Calculated properties

| Compound | Symmetry | Case | Theory | Remark | Atomic volume [Å³ per atom] |
|---|---|---|---|---|---|
| GeSi2 | Imm2 | +1.6% biaxial strain in the (001) plane | DFT-LDA | - | 20.6 |
| TiZrBa2O6 | P4/mmm, #123 | - | rigid-ion Morse (force field) | - | 13.8 |
| ZrTi2HfO8 | Pmm2, #25 | - | MACE-MPA-0 (machine-learned potential) | - | 13.2 |
| Ge2SiC | Pmm2, #25 | - | PET-MAD-S 1.6 (machine-learned potential) | doubtful: it relaxed to a cell whose proportions differ from the given one's by over 8% | 15.9 |